Computed values

Task: estimate the HSE06 on r2SCAN geometries result for a Zn atom (bonded to 4 O; 1.67 Å from the defect) at an O vacancy (charge 0; the missing O was bonded to 1 In and 3 Zn; nearest metals Zn at 1.7 Å, Zn at 1.9 Å, Zn at 2.0 Å, In at 2.6 Å and Zn at 3.1 Å) in amorphous oxide of In and Zn in the atomic ratio 1:5 (remark: such values missed their lab check; a learned potential made the glass; it may ionize in a larger cell).
Answer: ⁶⁷Zn quadrupole coupling constant (C_Q) 20.6 MHz